Calculations on AuCuIn$_{4}$ in P4/mmm with LDA (remark: doubtful) yield an energy of mixing from AuIn2 and CuIn2 in the Fm-3m structure of -2.180 meV/atom.